Simulation summary

RPBE on rescaled r²SCAN geometries gives a free-standing (100) nanofilm (thickness 0.8 nm) of CuAl2 (No. 140) (8-layer slab, Al-terminated on both sides, outermost Al–Al interlayer spacing 1.09 Å before relaxation) (remark: this method missed its lab check on elements' work functions) a work function of 4.26 eV.
RPBE on rescaled r²SCAN geometries predicts that a free-standing (111) nanofilm (thickness 1.24 nm) of NiSi2 (No. 225) (12 atomic planes, both surfaces ending in Si 0.78 Å above the adjacent Ni plane as cut, ordered O overlayer adsorbed on the upper surface at a coverage of 8 atoms nm⁻²) (remark: this method missed its lab check on elements' work functions) has a work function (mean of the top and bottom faces) of 5.40 eV.